compound  symmetry  system  functional  remark  result
Ba8PbGeP2  P4/mmm  2/2 superlattice  r2SCAN  -  calculated energy band gap 0.00 eV
CuPtAl3  P2/m  1/1 superlattice  r²SCAN+SOC  doubtful: it includes the strain energy of another functional's geometry  enthalpy of formation -0.65 eV atom⁻¹
LaAu4In  F-43m  -  r2SCAN  -  enthalpy of formation -0.52 eV atom⁻¹
Co4Fe  R-3m  -  MACE-MPA-0 (machine-learned potential)  -  enthalpy of formation 0.05 eV atom⁻¹